We ran r²SCAN on Ni16CuGa7Al8 in Cmm2 and found that its crystal density is 7.53 g/cm3, its ΔE vs. competing phases is 15 meV atom⁻¹, its cohesive energy is 4.47 eV/atom and its Fermi-level density of states is 0.42 per eV per atom.
We ran r²SCAN on TiPbB in Cmmm and found that its crystal density is 8.65 g/cm3, its cohesive energy is 5.04 eV/atom and its Fermi-level density of states is 0.343 per eV per atom.